Calculations on Ca<sub>2</sub>Al<sub>2</sub>Hf<sub>2</sub>O<sub>9</sub> (space group Pbcn) with r²SCAN yield a density of 5.64 g/cc, an energy above the lowest-energy combination of other phases of -11 meV atom⁻¹ and an E<sub>coh</sub> of 6.86 eV atom⁻¹.

Calculations on CuGaAlO<sub>2</sub>(PO<sub>4</sub>) (space group Cc) with HSE06 yield a magnetic moment of 0.00 μB/atom.

With r²SCAN, we obtain for the (1 0 0) Tb<sub>3</sub>Pd<sub>3</sub>Ga<sub>8</sub> surface (space group Imm2) (remark: on (100), nearest to Tb) an activation barrier E<sub>a</sub> for H<sub>2</sub>(ads) dissociation calculated with the r2SCAN functional of 0.18 eV and a transition-state (TS) energy for H<sub>2</sub> splitting at the r2SCAN level of -0.04 eV.

Calculations on the (1 0 0) (NH<sub>4</sub>)<sub>4</sub>KMgZn<sub>6</sub>In<sub>2</sub>F<sub>21</sub> surface (space group C2) with r²SCAN yield a specific surface energy of 0.41 J m-2.

With r2SCAN+rVV10, we obtain for the (310) surface of Mn6Ti8O25 (space group Pm-3m) (remark: perhaps lowered by a distortion) a specific surface energy of 1.16 J m-2.

With PBEsol, we obtain for the (1 0 1) Sc<sub>3</sub>V<sub>7</sub>C<sub>8</sub> surface (space group I4/m) a specific surface energy of 2.70 J m-2.

Calculations on TiGe<sub>2</sub>O<sub>6</sub> (space group P4<sub>2</sub>/mnm) with r2SCAN+rVV10, without spin-orbit coupling, over all directions yield an electron effective mass of 1.05 m_0.

With r²SCAN, we obtain for Fe<sub>2</sub>Co<sub>3</sub> (space group I4/mmm) a rigidity modulus of 122 GPa and a Young's modulus of 304 GPa.